Computed values

crystal	case	theory	remark	Si–Cl bond length [Å]	bonded Si–Si distance [Å]	Si–N bond length to the surface [Å]	height along the surface normal, measured from the adsorbate-free slab's topmost heavy atom [Å]
(0001)-oriented β-Si3N4 with surface concentrations of 6.0 × 10¹⁴ NH2/cm² and 6.0 × 10¹⁴ NH/cm²	Si atom (in Cl4Si2; bonded to Cl and Si, and to N of the surface) of the adsorbed product of the step N-Si(SiCl3)Cl2* + H → N-Si(SiCl3)Cl* + HCl (earlier: Si2Cl6 binds at N-H and loses Cl as HCl; SiCl3 = trichlorosilyl), coverage 0.67 per nm²	r²SCAN+rVV10	the product may have lower forms	2.09	2.36	1.69	1.5